Computed values

Task: estimate the ωB97M-V/C-PCM//B3LYP-D4 result for the aqueous cleavage of the Si-N bond of Si(NH2)3-NHBH2 (a cluster model of SiBN) by HF2⁻ (3 further explicit waters, etchant at 1 mol/L, associative path) (remark: this method missed its lab check).
Answer: first transition-state free energy with respect to infinitely separated reactants (silicon–fluorine bond formation and hydrogen transfer, 25 °C) 59.2 kJ/mol, ΔGIM relative to the sum of the isolated reactants (adduct intermediate, T = 25 °C) 57.1 kJ/mol and ΔG(separated reactants → TS2) for Si–N bond cleavage with transfer of hydrogen at 25 °C 76.2 kJ/mol

Task: estimate the r2SCAN+rVV10 result for the reaction B2H6(g) → BH3* + BH3(g) (dissociative adsorption; one BH3 stays on the Ge atom) at the two atoms of one dimer (bare Ge and bare Sn) on otherwise H-terminated Ge(001)-(2×1) (2.56 nm² simulation cell).
Answer: interatomic distance of the newly created B-Ge bond in the reaction product 2.08 angstrom

Task: estimate the hybrid DFT (HSE06) result for the silver–sodium complex (Ag_Zn–Na_Zn) in zinc-blende ZnS (most stable configuration of each charge state) (remark: the pair may not be bound; not checked against measurements).
Answer: (−1/−2) CTL above the VBM 1.28 eV, ∂(ε(-1/-2) − E_VBM)/∂P 10 meV/GPa and pressure coefficient of EC − ε(-1/-2) 53 meV/GPa

Task: estimate the rev-vdW-DF2 result for the reaction CH3CH2OH* → CH2CH2OH* + H* on Mo(110) precovered with 1.1 PhMe per nm² (1.75 nm² cell) (remark: not checked against measurements).
Answer: reaction energy relative to isolated adsorbed species, without coadsorbate interactions -0.54 eV

Q: What does RPBE//rev-vdW-DF2 give for the reaction Rh(MeCp)(chd)* + O* → Rh(cyclo[C(CH2)CHCHCHCH])(chd)* + OH* on Rh(111) precovered with 7.6 O per nm² (1.57 nm² cell, chd: 1,3-cyclohexadiene) (remark: the layer has a lower arrangement that the search missed; the layer rearranges into a higher form than its reference, and a lower one may exist; the search may have missed a lower arrangement of the layer; it binds differently on the clean surface; the clean surface's cell may differ in width)?
A: The ETS(covered) − ETS(clean), both relative to the gas phase is 0.83 eV.

Q: What does rev-vdW-DF2 give for the dissociation of SiH2Cl2* into SiH2Cl* and Cl* on the Si-terminated NiSi2(111) surface precovered with 15.6 Si atoms/nm² (periodic surface cell of 1.15 square nanometres)?
A: The Si–Cl distance in the transition state, breaking bond is 2.19 angstrom, the rigid-slab imaginary frequency at the first-order saddle point, given as a positive number is 112 cm⁻¹, the q_Bader(ads) at the TS is -0.32 e and the zero-point energy contribution to the forward activation barrier is -0.03 eV.

Task: estimate the PBE0-D3(BJ)/SMD//B3LYP-D4 result for the aqueous cleavage of the Si-Si bond of SiH(OH)-SiH2 in the ring SiH(OH)(SiH2)5 (a cluster model of amorphous silicon) by OH⁻ (3 further explicit waters, etchant at 1 mol/L, associative path) (remark: this method missed its lab check).
Answer: relative Gibbs energy of the pre-reactive complex (25 °C, separated reactants as zero) -18.1 kJ/mol, Gibbs free energy of the first transition state (Si-O bond formation) relative to the separated reactants at 25 °C 43.2 kJ/mol, free-energy difference at 25 °C (first intermediate, an adduct, minus separated reactants) 12.5 kJ/mol, ΔG(separated reactants → TS2) for Si–Si bond cleavage at 25 °C 17.1 kJ/mol, free energy of intermediate 2, with the bond cleaved and a new group on the centre, relative to the isolated reactants at 25 °C -8.6 kJ/mol and relative Gibbs energy of the third transition state (hydrogen transfer, 25 °C, separated reactants = 0) -4.4 kJ/mol

Task: estimate the result of a mean-field microkinetic model on r2SCAN+rVV10//rev-vdW-DF2 (worse than guessing on published processes) for thermal ALD of Cu on Cu(111) from Cu(dmap)2, then SiH4 (doses: 10 Pa for 2 s then 100 Pa for 10 s, with 5 s purges, dmap: 1-dimethylamino-2-propoxide) (remark: this model missed its lab check; depends on steps whose barriers are unknown; deposition by the precursor itself is probably false at low temperatures; the precursor already loosens a ligand as it lands; the model has no sink for the precursor's carbon, so any that stays limits growth; unlimited, CVD-like growth from an endless supply of gas, with solid Si favoured).
Answer: net Cu loading per cycle at T = 300 °C 82000 atoms/nm²

Task: estimate the DD-RSH-CAM result for Sb on Ga's site in Ga7AlAs8 (F-43m) (an ordered alloy, on the 4a site with 4 As neighbours at a mean 2.46 Å) (remark: spin-orbit coupling matters here, and is left out).
Answer: (+2/+1) CTL above the VBM 0.89 eV, (+2/+1) CTL below the CBM 0.82 eV, (+1/0) CTL above the VBM 1.22 eV and (+1/0) CTL below the CBM 0.49 eV

Task: estimate the DFT (r2SCAN) result for cubic rocksalt (B1) GaN with magnesium and tin substituting 12.5% and 12.5% of the cations, respectively (relaxed lattice parameters and positions (zero stress), one Ga36Mg6Sn6N48 SQS, no configurational averaging) (remark: the same calculation in r2SCAN+rVV10 missed its lab check).
Answer: ΔE vs. wurtzite (B4) 677.5 meV per formula unit

Q: What does hybrid DFT (HSE06) give for the sulfur–tin complex (S_O–Sn_Hf) in monoclinic HfO2 (P2_1/c, #14) (charge -1, spin 1/2, on the O site with 3 Hf at a mean 2.08 Å, about C1 symmetry, nucleus: O with 3 Hf at 2.11 to 2.19 Å, 2.46 Å from the atom with the most spin) (remark: this charge is never the stable one)?
A: The principal component of A(¹⁷O) with the smallest absolute value is -29.6 MHz, the principal component of A(¹⁷O) with the second-largest magnitude is -29.8 MHz, the oxygen-17 hyperfine interaction tensor eigenvalue farthest from zero is -43.1 MHz and the core correction A1c to the ¹⁷O Fermi-contact hyperfine coupling is 2.94 MHz.

Q: What does DFT (r2SCAN) give for an O atom (bonded to 3 Ga; 3.98 Å from the defect) at an O vacancy with one H 2.7 Å away (charge -1; as H on metal; the missing O was bonded to 1 In and 2 Zn; the metals nearest to the vacant site are Zn at 1.2 Å, Zn at 1.8 Å, In at 2.3 Å, Ga at 2.9 Å and Ga at 2.9 Å) in amorphous InGaZnO4 (a-InGaZnO4) (remark: such values missed their lab check; a learned potential made the glass; metals trap two of the electrons, and in HSE06 such forms are almost never as stable as charge +1)?
A: The nuclear quadrupole coupling constant C_Q of ¹⁷O is 4.87 MHz and the EFG asymmetry parameter η is 0.35.